DFT results

We ran r²SCAN + Boltzmann transport with a constant mean free path on SnNiY (Pnma) (at the r2SCAN equilibrium geometry, lattice constants ordered b < a < c) (remark: not checked against measurements) and found that its three-axis-averaged transverse orbital Δρ/ρ(0) at Bℓ = 100 T nm (ℓ the mean free path) is 2.3 %, its three-axis-averaged transverse orbital Δρ/ρ(0) at Bℓ = 1000 T nm (ℓ the mean free path) is 47 %, its orbital Δρ/ρ (B ∥ I, three-axis average, Bℓ = 100 T nm) is 1.3 % and its orbital Δρ/ρ (B ∥ I, three-axis average, Bℓ = 1000 T nm) is 25 %.

When the reaction MoOCl4 → MoOCl3* + Cl* at a full inhibitor layer of butanal (bound by butanal → C4H7O* + ½ H2; 5.9 per nm²) on bare molybdenum(110) (10 Pa gas pressure, 1.54 nm² cell) is calculated with transition-state theory on optB88-vdW//r²SCAN+rVV10 (remark: not checked against measurements; an unconfirmed saddle; each molecule is taken to wait as the bound ion; the adsorbed precursor is ionized, so this holds only at about one per cell; the inhibitors move aside, over an unknown barrier; the product can fall back, so it assumes a further step that takes 1 s; with estimated vibrations), the base-10 logarithm of the per-site net rate in s⁻¹ at 250 °C, assuming no competing reactions is -10.4, the base-10 logarithm of the per-site net rate in s⁻¹ at 400 °C, assuming no competing reactions is -8.4 and the base-10 logarithm of the per-site net rate in s⁻¹ at 550 °C, assuming no competing reactions is -8.7.

We ran HSE on Se on C's site in 4H-SiC (P63mc) (in its lowest form at each charge) (remark: its two charges lie on unlike sites or axes; not checked against measurements) and found that its Fermi level above EV at which the stable charge state changes between +2 and +1, for a hydrostatic volume change of -1.5% is 2.483 eV, its Fermi level above EV at which the stable charge state changes between +2 and +1, for a hydrostatic volume change of +1.5% is 2.448 eV, its (+2/+1) charge transition level above the VBM at -2% biaxial strain in the (001) plane is 2.411 eV, its (+2/+1) charge transition level above the VBM at +2% biaxial strain in the (001) plane is 2.310 eV, its defect level E(+2/+1) − Ev in the most stable orientation, uniaxially stressed along [100] to -1% strain is 2.396 eV and its defect level E(+2/+1) − Ev in the most stable orientation, uniaxially stressed along [100] to +1% strain is 2.411 eV.

When copper at the silicon position in alpha-quartz silica (net magnetization 2 μB (q = -1), 1 μB (q = -2)) is calculated with r²SCAN (remark: such energies were too low in their lab check), the vertical transition energy for radiative electron capture, initial charge state -1 is 1.59 eV, the optical ionization energy (vertical) for electron detrapping from charge -2 is 3.51 eV, the vertical transition energy for radiative hole capture, initial charge state -2 is 3.10 eV and the vertical photoionization energy for hole emission from charge state -1 is 5.02 eV.

When Zr on Zn's site in ZnInGaO4 (R3m) is calculated with DD-RSH-CAM, the nearest-neighbour Zr–O distance, charge state +2 is 1.97 angstrom and the displacement of Zr from the lattice site in charge state +2 is 0.05 angstrom.

We ran RPBE on palladium at the titanium position adjacent to the titanium vacancy in TiN (titanium nitride) (in the most stable geometry along its diffusion pathway) (remark: a rival form or path lies close; not checked against measurements) and found that its relaxation volume ΔV_rel is 3.4 Å3.

We ran ωB97M-V/SMD//B3LYP-D4 on the cleavage of the Si–N bond of the silicon nitride cluster model Si(OH)3-NHSi(OH)3 by HF in aqueous solution (with 3 extra explicit water molecules and 1 M etchant, via an associative route) (remark: this method missed its lab check; ωB97M-V's Si-N barriers are far below those from measured etch rates) and found that its contribution of the gas-phase electronic energy to Δ‡G at T = 25 °C is -63.9 kJ mol⁻¹, its continuum solvation contribution to ΔG‡ at 25 °C is 30.2 kJ mol⁻¹, its zero-point component ΔE_ZPE of the Gibbs activation energy at 25 °C is 19.2 kJ mol⁻¹, its thermal enthalpy correction to ΔG‡ (excluding ZPE) at 25 °C is -3.5 kJ mol⁻¹ and its contribution of the entropy of activation to ΔG‡ at 25 °C (−TΔS‡) is 60.0 kJ mol⁻¹.

We ran r²SCAN+rVV10//rev-vdW-DF2 on Al(CH3)BrCl_ads → Al(CH3)Br_ads + Cl_ads on aluminum-terminated Al3Ti(110) (remark: the same calculation in rev-vdW-DF2 missed its lab check) and found that its intrinsic activation energy of the surface step, from the adsorbed reactant is 0.25 eV and its transition-state energy referenced to the vapour-phase reactant is -1.67 eV.

We ran HSE06-D3(BJ)//r²SCAN+rVV10 on tricarbonyl(trimethylenemethane)ruthenium adsorbed on a full inhibitor layer of butanethiol (bound by BuSH + OH* → C4H9S* + H2O; 2.7 per nm²) on a-TiO2 (4.1 OH/nm²) (1.46 nm² of surface per supercell) (remark: not checked against measurements; one patch of a glass that a learned potential made) and found that its adsorption energy of the intact molecule, negative when bound is -0.83 eV.

We ran r²SCAN+rVV10 on the reaction F* + SiF3* → SiF4 (ligand's removal by a reducing agent's fragment; following SiF4 → SiF3* + F*; the grafted Si is bonded to one Ir of the surface) on clean (111) surface of Ir (slab model with a 1.02 nm² lateral cell) (remark: not checked against measurements) and found that its energy of reaction to the separated products is -0.23 eV, its energy change of reaction up to the adsorbed products is -0.57 eV and its energy required to desorb the gaseous product is 0.35 eV.

We ran r²SCAN+rVV10 on the band of the Si-H stretch of SiH bonded to three Si (one mode per cell) at the reacting site after the step BH3(g) → BH2* + H* (at the two atoms of one dimer (bare Si and bare Si)) on clean Si(001)-2×1 (2.4 nm² cell) (remark: not checked against measurements; this method's intensities are noisy on Si and Ge, and weak ones by twofold or more; the product may have lower forms) and found that its per-cell infrared absorption intensity for light polarized normal to the surface is 6.7 km/mol.

We ran PBEsol ΔSCF on r²SCAN+rVV10 geometries on a surface N atom (bonded to 3 Si; 3.7 Å below the adsorbate-free surface's top heavy atom) beside intact adsorbed Ti(NMe2)4 on Si3N4 (amorphous, 4.3 NH2 + 4.3 NH per nm²) (adsorbed at a surface density of 0.86 × 10¹⁴ per cm²) (remark: its lab check passed, but had no case like this; one small patch, and a learned potential made the glass; the surface is metastable, as it has a lower form; partly dissociated, with a bond stretched by over 18%; a bond of the surface opens) and found that its binding energy Eb of the nitrogen 1s level with respect to the vacuum level of the surface without adsorbates (calibrated to one measured line) is 401.32 eV and its N 1s core-level shift with respect to the substrate line is 0.16 eV.

When a surface O atom (bonded to 5 Al; 2.2 Å below the adsorbate-free surface's top heavy atom; one of 2 alike) beside reacted HCOOH (split into CHO2 (on Al) and H (on O)) on clean α-Al2O3(0001) surface (adsorbed at a surface density of 0.73 × 10¹⁴ per cm²) is calculated with r²SCAN+rVV10 (remark: other products may be lower), the shortest O–Al bond is 1.87 angstrom and the longest O–Al bond length is 2.16 angstrom.

When the gas-phase ligand exchange Ir(acac)(CO)2 + Al(C2H5)3 → Ir(C2H5)(CO)2 + Al(C2H5)2(acac) (acac: acetylacetonate) is calculated with transition-state theory with Eckart tunneling on PBE0-D3(BJ)//ωB97X-D3(BJ) (remark: not checked against measurements; overstated, as the saddle lies below the reactants), the log10(k∞/cm³ molecule⁻¹ s⁻¹) at 100 °C is -15.9, the log10(k∞/cm³ molecule⁻¹ s⁻¹) at 200 °C is -16.0, the log10(k∞/cm³ molecule⁻¹ s⁻¹) at 300 °C is -16.1 and the log10(k∞/cm³ molecule⁻¹ s⁻¹) at 400 °C is -16.1.

When the loss of H⁻ from MoHF on gas-phase electron attachment to leave neutral MoF is calculated with B2GP-PLYP-D3(BJ)//ωB97X-D3(BJ) (remark: not checked against measurements), the thermochemical threshold at 0 K is 2.02 eV.

When Si–O bond cleavage by aqueous F⁻ in the low-k organosilicate cluster model Si(CH3)3-OSiH3 (with 3 extra explicit water molecules and 1 M etchant, via an associative route) is calculated with ωB97M-V/C-PCM//B3LYP-D4 (remark: this method missed its lab check; the change with temperature is unreliable), the per-bond log10 TST rate (rate in s⁻¹) for 1 M etchant at T = 80 °C is -1.2.